Relaxed structures from a DFT study of interstitial H at the (-111) twin boundary in monoclinic HfO2

They can include metastable forms and reference structures, such as a clean host or a free molecule. Learned potentials proposed many of the starting structures, and made any amorphous part.

A periodic cell (HHf120O240, charge +1), relaxed in r2SCAN:
361
Lattice="10.2331 -6.5272 0 9.9524 6.5272 0 3.0351 1.2752 31.4417" pbc="T T T"
O 6.127 -0.471 0.091
O 12.855 -0.47 0.092
O 9.351 6.057 0.091
O 7.762 -3.913 0.321
O 4.257 2.614 0.321
O 10.984 2.614 0.322
O 4.02 -1.755 0.518
O 10.748 -1.755 0.517
O 17.476 -1.755 0.515
Hf 4.193 0.405 0.576
Hf 10.921 0.406 0.577
Hf 17.651 0.406 0.577
Hf 6.027 -2.563 0.788
Hf 12.755 -2.563 0.788
Hf 9.25 3.964 0.787
Hf 9.544 -3.252 1.181
Hf 6.04 3.275 1.18
Hf 12.769 3.274 1.178
O 11.466 -4.122 1.287
Hf 1.014 0.363 1.299
Hf 7.742 0.363 1.3
Hf 14.471 0.363 1.3
O 7.961 2.406 1.287
O 14.691 2.405 1.287
O 7.958 -1.797 1.629
O 14.687 -1.797 1.629
O 11.182 4.73 1.628
O 9.264 -5.271 1.882
O 5.759 1.256 1.882
O 12.488 1.257 1.881
O 2.978 0.441 2.199
O 9.706 0.441 2.199
O 16.436 0.44 2.199
O 5.755 -2.11 2.842
O 12.484 -2.111 2.843
O 8.979 4.417 2.842
O 9.704 -2.945 3.224
O 6.199 3.582 3.224
O 12.928 3.582 3.222
O 0.781 0.153 3.468
O 7.509 0.153 3.469
O 14.238 0.153 3.468
Hf 7.694 -2.033 3.752
Hf 14.422 -2.033 3.752
Hf 10.918 4.494 3.75
O 7.533 -4.073 3.875
O 4.028 2.454 3.875
O 10.756 2.455 3.875
Hf 9.483 -4.99 4.024
Hf 5.977 1.537 4.024
Hf 12.706 1.537 4.023
Hf 2.736 0.896 4.194
Hf 9.465 0.896 4.194
Hf 16.194 0.896 4.194
Hf 4.496 -2.025 4.447
Hf 11.225 -2.025 4.449
O 4.682 0.008 4.373
O 11.41 0.008 4.372
O 18.139 0.008 4.373
Hf 7.72 4.502 4.448
O 11.456 -4.216 4.762
O 7.95 2.311 4.762
O 14.679 2.311 4.761
O 9.233 -1.131 4.964
O 15.961 -1.131 4.963
O 12.456 5.396 4.963
O 6.421 -1.925 5.346
O 13.149 -1.925 5.347
O 9.645 4.602 5.345
O 9.278 -4.533 6.016
O 5.772 1.993 6.017
O 12.502 1.993 6.015
O 2.969 1.173 6.386
O 9.697 1.173 6.386
O 16.425 1.173 6.385
O 10.978 -2.252 6.601
O 7.473 4.276 6.6
O 14.202 4.276 6.6
Hf 11.219 -4.443 6.904
Hf 7.712 2.084 6.904
Hf 14.443 2.084 6.902
O 7.522 0.049 7.024
O 14.251 0.049 7.024
O 10.746 6.576 7.023
Hf 2.741 -0.845 7.149
Hf 16.198 -0.844 7.149
Hf 9.47 -0.845 7.15
Hf 6.226 -1.504 7.342
Hf 12.954 -1.505 7.344
Hf 9.449 5.024 7.341
O 8.172 -2.396 7.483
O 14.901 -2.396 7.483
O 11.395 4.131 7.484
Hf 4.477 2.096 7.593
Hf 11.206 2.095 7.59
Hf 17.936 2.095 7.59
O 4.716 -0.098 7.904
O 11.445 -0.098 7.904
O 18.172 -0.097 7.902
O 12.725 -3.519 8.123
O 9.218 3.009 8.121
O 15.948 3.009 8.121
O 9.923 -4.343 8.489
O 6.417 2.185 8.491
O 13.147 2.185 8.486
O 2.547 -0.424 9.157
O 9.274 -0.427 9.159
O 16.003 -0.425 9.158
O 6.462 -1.217 9.544
O 13.191 -1.217 9.544
O 9.681 5.314 9.542
O 4.239 1.868 9.745
O 10.965 1.866 9.741
O 17.695 1.868 9.741
Hf 4.471 -0.324 10.045
Hf 11.197 -0.324 10.048
Hf 17.926 -0.322 10.047
O 11.013 -2.356 10.135
O 7.504 4.171 10.134
O 14.236 4.172 10.136
Hf 12.96 -3.242 10.304
Hf 9.449 3.282 10.291
Hf 16.185 3.282 10.295
Hf 9.718 -3.883 10.471
Hf 6.211 2.643 10.474
Hf 12.942 2.642 10.466
O 11.667 -4.801 10.637
O 8.159 1.724 10.633
O 14.89 1.726 10.633
Hf 8.005 -0.317 10.745
Hf 14.734 -0.315 10.744
Hf 11.225 6.215 10.738
O 8.186 -2.503 11.038
O 14.914 -2.501 11.041
O 11.401 4.025 11.025
O 5.988 0.595 11.279
O 12.72 0.596 11.273
O 19.445 0.601 11.275
O 3.213 -0.237 11.664
O 9.94 -0.241 11.666
O 16.671 -0.235 11.666
O 12.716 -2.788 12.311
O 9.203 3.732 12.306
O 15.948 3.736 12.304
O 9.933 -3.603 12.628
O 6.428 2.919 12.632
O 13.15 2.922 12.621
O 7.734 -0.553 12.877
O 14.466 -0.55 12.876
O 10.956 5.979 12.867
Hf 7.961 -2.714 13.202
Hf 14.68 -2.706 13.206
O 4.226 1.775 13.226
O 10.952 1.766 13.214
O 17.689 1.771 13.229
Hf 11.154 3.804 13.172
Hf 6.147 0.894 13.308
Hf 12.878 0.899 13.301
Hf 19.61 0.899 13.307
Hf 2.927 0.238 13.702
Hf 9.662 0.214 13.719
Hf 16.399 0.212 13.717
Hf 11.502 -2.745 13.93
Hf 7.996 3.771 13.935
Hf 14.741 3.773 13.911
O 4.939 -0.59 14.017
O 11.674 -0.585 13.998
O 18.41 -0.597 13.994
O 11.429 -4.956 14.191
O 7.906 1.558 14.205
O 14.645 1.565 14.193
O 9.564 -1.871 14.42
O 16.295 -1.873 14.421
O 12.777 4.657 14.38
O 6.682 -2.509 14.778
O 13.411 -2.498 14.78
O 9.919 3.997 14.78
O 3.082 1.032 15.591
O 9.803 1.061 15.583
O 16.543 1.061 15.582
O 5.834 2.083 15.85
O 12.54 2.097 15.808
O 19.296 2.083 15.834
O 11.445 -3.103 16.127
O 7.941 3.419 16.131
O 14.639 3.438 16.103
O 11.195 5.725 16.201
O 8.008 -0.814 16.259
O 14.746 -0.81 16.264
Hf 11.361 -5.255 16.409
Hf 7.853 1.257 16.408
Hf 14.603 1.265 16.401
Hf 12.617 4.207 16.398
Hf 9.486 -2.301 16.574
Hf 16.208 -2.31 16.575
Hf 6.183 -1.732 16.781
Hf 12.914 -1.707 16.783
Hf 9.389 4.819 16.797
O 10.923 -0.845 16.988
O 17.656 -0.849 16.98
Hf 4.381 1.219 17.082
Hf 11.114 1.214 17.069
Hf 17.857 1.219 17.072
O 14.063 5.64 17.076
O 14.345 -3.128 17.377
O 10.899 3.43 17.406
O 17.57 3.411 17.375
O 6.279 0.295 17.596
O 13.04 0.348 17.596
O 19.775 0.327 17.618
O 12.588 -5.166 18.011
O 9.101 1.369 18.004
O 15.83 1.361 18
H 13.564 4.72 18.357
O 9.825 -2.859 18.555
O 6.318 3.673 18.556
O 13.147 3.829 18.554
O 12.625 -1.999 18.93
O 9.119 4.513 18.933
O 15.846 4.496 18.958
O 4.586 1.429 19.24
O 18.046 1.435 19.234
O 11.342 1.471 19.228
Hf 7.883 -2.904 19.511
Hf 14.596 -2.901 19.509
Hf 11.062 3.627 19.546
O 8.076 -0.853 19.557
O 14.803 -0.851 19.567
O 11.305 5.662 19.58
Hf 12.837 0.024 19.748
Hf 6.107 0.018 19.758
Hf 19.564 0.025 19.759
Hf 9.343 0.703 19.947
Hf 16.082 0.696 19.946
Hf 2.613 0.713 19.961
O 7.383 1.567 20.139
O 14.121 1.591 20.108
O 20.839 1.572 20.149
Hf 11.105 -2.916 20.165
Hf 7.584 3.607 20.168
Hf 14.413 3.584 20.296
O 10.869 -0.724 20.468
O 17.596 -0.738 20.479
O 14.086 5.778 20.487
O 13.08 -3.798 20.712
O 9.575 2.731 20.715
O 16.33 2.713 20.748
O 9.169 -2.974 21.077
O 15.891 -2.979 21.074
O 12.415 3.516 21.067
O 6.32 -0.474 21.738
O 19.782 -0.466 21.738
O 13.055 -0.44 21.732
O 9.118 0.402 22.108
O 15.852 0.399 22.112
O 12.345 6.934 22.117
O 11.344 -2.699 22.322
O 7.833 3.818 22.328
O 14.585 3.816 22.364
Hf 11.109 -0.514 22.634
Hf 17.839 -0.524 22.64
Hf 14.33 6.029 22.65
O 4.572 1.531 22.71
O 11.293 1.526 22.721
O 18.037 1.52 22.729
Hf 12.848 -4.104 22.907
Hf 9.341 2.413 22.913
Hf 16.1 2.397 22.944
Hf 9.382 -3.456 23.073
Hf 5.871 3.072 23.073
Hf 12.591 3.061 23.084
O 14.146 -2.563 23.241
O 10.643 3.96 23.236
Hf 7.615 -0.526 23.334
Hf 14.342 -0.523 23.333
O 17.375 3.958 23.258
Hf 10.838 6.004 23.335
O 7.377 1.66 23.631
O 14.11 1.66 23.639
O 20.837 1.666 23.631
O 9.6 -1.437 23.84
O 16.326 -1.439 23.844
O 12.82 5.087 23.839
O 5.668 -0.573 24.221
O 12.395 -0.582 24.215
O 19.127 -0.587 24.22
O 13.061 -4.599 24.883
O 9.553 1.931 24.887
O 16.288 1.915 24.904
O 5.634 2.758 25.24
O 12.361 2.757 25.243
O 19.094 2.757 25.245
O 7.853 -0.311 25.477
O 14.58 -0.31 25.479
O 11.077 6.218 25.477
O 11.337 -2.615 25.799
Hf 7.614 1.874 25.805
Hf 14.344 1.872 25.813
Hf 21.075 1.874 25.804
O 7.83 3.912 25.803
O 14.561 3.911 25.798
Hf 9.377 -1.751 26.021
Hf 16.105 -1.749 26.023
Hf 12.601 4.778 26.023
Hf 5.886 -1.072 26.213
Hf 12.614 -1.071 26.21
Hf 19.342 -1.071 26.214
O 10.644 -0.191 26.394
O 17.374 -0.191 26.401
O 13.867 6.336 26.395
Hf 4.123 1.858 26.457
Hf 10.849 1.856 26.46
Hf 17.589 1.856 26.47
O 14.131 -2.485 26.723
O 10.626 4.043 26.725
O 17.355 4.042 26.726
O 6.094 0.962 27.026
O 12.822 0.962 27.028
O 19.553 0.961 27.03
O 12.396 -4.711 27.405
O 8.89 1.815 27.406
O 15.62 1.818 27.413
O 9.628 -2.43 27.945
O 16.355 -2.431 27.946
O 12.853 4.096 27.945
O 12.404 -1.391 28.341
O 8.9 5.135 28.344
O 15.628 5.135 28.341
O 4.362 2.061 28.587
O 11.09 2.061 28.588
O 17.821 2.061 28.594
Hf 14.317 -2.282 28.888
Hf 10.813 4.244 28.889
Hf 17.541 4.247 28.89
O 7.797 -0.214 28.965
O 14.526 -0.215 28.966
O 11.023 6.312 28.965
Hf 5.805 0.649 29.173
Hf 12.534 0.648 29.174
Hf 19.265 0.646 29.177
Hf 9.233 1.234 29.383
Hf 15.962 1.233 29.386
Hf 22.691 1.234 29.382
Hf 10.857 -2.329 29.547
Hf 17.584 -2.33 29.547
Hf 14.08 4.198 29.548
O 10.705 -0.256 29.696
O 17.433 -0.256 29.698
O 13.929 6.272 29.696
O 7.282 2.042 29.828
O 14.011 2.042 29.83
O 20.74 2.042 29.828
O 12.883 -3.121 30.153
O 9.378 3.405 30.154
O 16.106 3.411 30.159
O 8.912 -2.124 30.368
O 15.639 -2.125 30.368
O 12.135 4.402 30.367
O 5.319 1.429 31.172
O 12.047 1.428 31.173
O 18.776 1.429 31.174

A periodic cell (HHf120O240, charge +1), relaxed in r2SCAN:
361
Lattice="10.2331 -6.5272 0 9.9524 6.5272 0 3.0351 1.2752 31.4417" pbc="T T T"
O 6.112 -0.466 0.117
O 12.841 -0.465 0.118
O 9.336 6.062 0.119
O 7.753 -3.908 0.344
O 4.247 2.62 0.343
O 10.979 2.621 0.343
O 4.002 -1.75 0.542
O 10.731 -1.749 0.54
O 17.461 -1.749 0.542
Hf 4.177 0.412 0.598
Hf 10.908 0.413 0.598
Hf 17.634 0.413 0.601
Hf 6.009 -2.557 0.807
Hf 12.739 -2.557 0.806
Hf 9.235 3.97 0.809
Hf 9.528 -3.244 1.209
Hf 6.024 3.283 1.206
Hf 12.75 3.285 1.216
O 11.448 -4.114 1.313
Hf 0.999 0.37 1.323
Hf 7.729 0.369 1.319
Hf 14.456 0.372 1.323
O 7.945 2.413 1.315
O 14.671 2.414 1.314
O 7.937 -1.791 1.657
O 14.667 -1.791 1.656
O 11.162 4.736 1.661
O 9.246 -5.263 1.914
O 5.742 1.265 1.908
O 12.47 1.265 1.914
O 2.961 0.447 2.227
O 9.691 0.445 2.225
O 16.418 0.449 2.23
O 5.731 -2.102 2.872
O 12.461 -2.101 2.868
O 8.957 4.428 2.873
O 9.68 -2.936 3.253
O 6.178 3.592 3.251
O 12.906 3.593 3.258
O 0.76 0.162 3.498
O 7.489 0.162 3.494
O 14.217 0.162 3.498
Hf 7.667 -2.025 3.778
Hf 14.402 -2.024 3.775
Hf 10.892 4.504 3.784
O 7.51 -4.064 3.908
O 4.006 2.463 3.902
O 10.735 2.463 3.901
Hf 5.958 1.543 4.041
Hf 9.458 -4.983 4.051
Hf 12.685 1.545 4.053
Hf 2.713 0.905 4.22
Hf 9.443 0.906 4.217
Hf 16.169 0.904 4.225
O 4.659 0.02 4.406
O 11.389 0.019 4.411
O 18.117 0.019 4.41
Hf 4.473 -2.014 4.479
Hf 11.202 -2.016 4.471
Hf 7.697 4.512 4.477
O 11.425 -4.208 4.792
O 7.927 2.321 4.788
O 14.654 2.319 4.796
O 9.208 -1.121 4.99
O 15.936 -1.122 4.994
O 12.431 5.409 5
O 6.395 -1.918 5.377
O 13.125 -1.922 5.371
O 9.62 4.607 5.383
O 5.753 2.008 6.038
O 12.472 2.016 6.048
O 9.249 -4.525 6.056
O 2.936 1.191 6.418
O 9.668 1.189 6.415
O 16.399 1.186 6.425
O 10.952 -2.24 6.63
O 7.445 4.29 6.634
O 14.173 4.288 6.635
Hf 11.175 -4.435 6.932
Hf 7.694 2.097 6.93
Hf 14.411 2.101 6.94
O 7.488 0.061 7.045
O 14.219 0.063 7.038
O 10.712 6.588 7.051
Hf 2.708 -0.827 7.187
Hf 9.439 -0.832 7.17
Hf 16.17 -0.83 7.187
Hf 6.195 -1.493 7.37
Hf 12.925 -1.477 7.355
Hf 9.416 5.037 7.378
O 8.143 -2.384 7.515
O 14.865 -2.384 7.518
O 11.367 4.15 7.529
Hf 4.466 2.102 7.599
Hf 11.178 2.115 7.621
Hf 17.905 2.109 7.633
O 4.68 -0.088 7.934
O 11.412 -0.079 7.926
O 18.141 -0.084 7.947
O 12.692 -3.504 8.154
O 9.19 3.026 8.154
O 15.917 3.023 8.158
O 9.901 -4.335 8.544
O 6.393 2.2 8.516
O 13.114 2.185 8.53
O 2.496 -0.379 9.199
O 9.231 -0.397 9.172
O 15.956 -0.402 9.189
O 6.418 -1.205 9.574
O 13.159 -1.202 9.56
O 9.649 5.331 9.586
O 4.213 1.882 9.751
O 10.93 1.891 9.777
O 17.657 1.887 9.781
Hf 4.423 -0.32 10.078
Hf 11.162 -0.294 10.062
Hf 17.902 -0.291 10.091
Hf 12.937 -3.249 10.231
O 10.983 -2.335 10.167
O 7.465 4.196 10.173
O 14.186 4.179 10.167
Hf 9.417 3.306 10.335
Hf 16.142 3.302 10.334
Hf 9.682 -3.871 10.534
Hf 12.894 2.636 10.523
Hf 6.174 2.667 10.499
O 11.669 -4.751 10.738
O 8.114 1.748 10.664
O 14.848 1.746 10.681
Hf 7.964 -0.296 10.759
Hf 14.68 -0.284 10.778
Hf 11.173 6.242 10.803
O 8.15 -2.486 11.075
O 14.83 -2.507 11.11
O 11.374 4.057 11.075
O 5.945 0.62 11.305
O 12.667 0.588 11.329
O 19.421 0.636 11.32
O 3.178 -0.231 11.704
O 9.883 -0.216 11.664
O 16.6 -0.231 11.676
O 12.612 -2.581 12.323
H 12.508 -1.613 12.309
O 9.181 3.741 12.338
O 15.898 3.794 12.333
O 9.889 -3.562 12.703
O 6.398 2.948 12.66
O 13.102 2.937 12.675
O 7.701 -0.529 12.904
O 14.399 -0.545 12.941
O 10.925 6.008 12.94
Hf 7.891 -2.689 13.24
O 4.164 1.839 13.229
O 10.893 1.803 13.244
O 17.636 1.804 13.218
Hf 11.136 3.85 13.233
Hf 14.699 -2.669 13.293
Hf 6.121 0.926 13.331
Hf 19.567 0.942 13.474
Hf 12.83 0.97 13.487
Hf 2.917 0.25 13.731
Hf 9.629 0.242 13.706
Hf 16.367 0.242 13.698
O 11.576 -0.639 13.874
O 18.331 -0.615 13.905
Hf 14.679 3.793 13.949
O 4.914 -0.542 14.028
Hf 7.971 3.803 13.954
Hf 11.357 -2.771 14.072
O 14.729 1.632 14.147
O 11.515 -4.895 14.163
O 7.886 1.577 14.23
O 9.484 -1.891 14.539
O 16.255 -1.866 14.463
O 12.762 4.654 14.48
O 6.617 -2.479 14.823
O 13.321 -2.479 14.821
O 9.871 4.073 14.806
O 12.58 1.635 15.543
O 19.318 1.632 15.547
O 3.092 1.041 15.632
O 9.797 1.017 15.604
O 16.54 1.014 15.598
O 5.819 2.132 15.853
O 11.316 -3.104 16.181
O 7.941 3.433 16.159
O 14.565 3.406 16.155
O 7.977 -0.78 16.315
O 14.736 -0.83 16.296
O 11.232 5.74 16.279
Hf 11.386 -5.274 16.423
Hf 14.626 1.237 16.399
Hf 7.856 1.302 16.438
Hf 16.222 -2.301 16.625
Hf 9.485 -2.121 16.697
Hf 12.752 4.38 16.653
Hf 6.178 -1.717 16.815
Hf 12.927 -1.694 16.839
Hf 9.415 4.822 16.819
O 17.677 -0.851 17.014
O 4.208 -0.808 17.079
O 10.939 -0.803 17.092
Hf 11.152 1.246 17.057
Hf 17.882 1.191 17.062
Hf 4.406 1.275 17.117
O 10.927 3.393 17.325
O 17.636 3.383 17.329
O 14.345 -3.107 17.412
O 6.303 0.354 17.62
O 13.069 0.364 17.654
O 19.796 0.359 17.666
O 12.598 -5.145 18.04
O 9.11 1.386 18.014
O 15.846 1.352 18.01
O 9.838 -2.875 18.585
O 6.33 3.655 18.579
O 13.069 3.657 18.571
O 9.151 4.49 18.925
O 15.874 4.488 18.922
O 12.626 -2.007 18.957
O 11.323 1.436 19.236
O 18.055 1.428 19.241
O 4.597 1.438 19.267
Hf 7.886 -2.936 19.526
O 8.092 -0.867 19.533
Hf 11.116 3.6 19.523
Hf 14.606 -2.904 19.557
O 14.812 -0.861 19.581
O 11.319 5.66 19.561
Hf 6.122 0.012 19.767
Hf 12.84 0.026 19.779
Hf 19.581 0.018 19.778
Hf 2.625 0.696 19.976
Hf 9.356 0.697 19.959
Hf 16.086 0.694 19.96
Hf 11.116 -2.927 20.202
O 7.393 1.557 20.157
O 14.127 1.564 20.168
O 20.848 1.562 20.189
Hf 7.617 3.597 20.189
Hf 14.344 3.595 20.19
O 17.612 -0.751 20.485
O 10.872 -0.739 20.497
O 14.106 5.776 20.485
O 13.088 -3.804 20.74
O 9.589 2.717 20.728
O 16.318 2.716 20.729
O 9.165 -2.978 21.092
O 15.91 -2.984 21.098
O 12.396 3.538 21.086
O 6.338 -0.479 21.744
O 13.059 -0.475 21.757
O 19.793 -0.485 21.757
O 9.125 0.39 22.123
O 15.86 0.386 22.126
O 12.355 6.914 22.129
O 11.343 -2.716 22.349
O 7.846 3.808 22.343
O 14.571 3.809 22.341
Hf 11.112 -0.525 22.656
Hf 17.844 -0.531 22.652
O 4.579 1.514 22.728
O 11.306 1.515 22.726
O 18.037 1.513 22.724
Hf 14.341 5.997 22.65
Hf 12.857 -4.122 22.928
Hf 9.354 2.405 22.922
Hf 16.082 2.402 22.922
Hf 9.377 -3.471 23.09
Hf 5.877 3.055 23.093
Hf 12.604 3.057 23.088
O 14.152 -2.578 23.263
Hf 7.621 -0.536 23.347
Hf 14.349 -0.535 23.349
O 10.65 3.948 23.264
O 17.375 3.948 23.263
Hf 10.845 5.991 23.351
O 7.383 1.651 23.649
O 14.112 1.652 23.647
O 20.84 1.651 23.649
O 16.332 -1.451 23.86
O 9.599 -1.447 23.86
O 12.829 5.077 23.858
O 5.673 -0.594 24.231
O 12.4 -0.591 24.236
O 19.128 -0.593 24.236
O 13.061 -4.604 24.907
O 9.557 1.922 24.904
O 16.286 1.921 24.903
O 5.636 2.749 25.262
O 12.366 2.75 25.259
O 19.093 2.75 25.259
O 7.853 -0.317 25.495
O 14.583 -0.317 25.495
O 11.079 6.21 25.497
O 11.334 -2.622 25.825
Hf 7.618 1.866 25.82
Hf 14.346 1.866 25.818
Hf 21.074 1.866 25.82
O 7.831 3.904 25.826
O 14.56 3.904 25.825
Hf 9.376 -1.756 26.038
Hf 16.105 -1.756 26.038
Hf 12.601 4.77 26.037
Hf 5.884 -1.076 26.226
Hf 12.612 -1.075 26.228
Hf 19.341 -1.076 26.228
O 10.643 -0.196 26.412
O 17.373 -0.197 26.412
O 13.869 6.331 26.409
Hf 4.122 1.852 26.478
Hf 10.851 1.852 26.475
Hf 17.579 1.851 26.475
O 14.128 -2.489 26.744
O 10.624 4.037 26.744
O 17.352 4.038 26.744
O 6.093 0.957 27.047
O 12.822 0.957 27.046
O 19.551 0.957 27.047
O 12.393 -4.721 27.426
O 8.889 1.806 27.425
O 15.618 1.805 27.424
O 9.622 -2.426 27.969
O 16.35 -2.426 27.969
O 12.846 4.102 27.969
O 12.398 -1.392 28.363
O 8.894 5.135 28.363
O 15.623 5.136 28.362
O 4.359 2.06 28.607
O 11.087 2.06 28.607
O 17.817 2.059 28.606
Hf 14.311 -2.282 28.907
Hf 10.808 4.245 28.908
Hf 17.535 4.244 28.906
O 7.791 -0.214 28.991
O 14.519 -0.214 28.991
O 11.015 6.313 28.992
Hf 5.8 0.648 29.191
Hf 12.529 0.648 29.191
Hf 19.257 0.648 29.191
Hf 9.226 1.237 29.402
Hf 15.955 1.238 29.401
Hf 22.683 1.238 29.403
Hf 10.85 -2.326 29.568
Hf 17.578 -2.326 29.567
Hf 14.075 4.202 29.567
O 10.699 -0.254 29.723
O 17.428 -0.253 29.724
O 13.923 6.274 29.722
O 7.272 2.043 29.853
O 13.999 2.043 29.852
O 20.728 2.043 29.854
O 12.874 -3.127 30.168
O 9.371 3.401 30.171
O 16.098 3.396 30.162
O 8.9 -2.123 30.392
O 15.629 -2.123 30.392
O 12.125 4.405 30.393
O 5.304 1.436 31.2
O 12.033 1.436 31.199
O 18.761 1.437 31.201
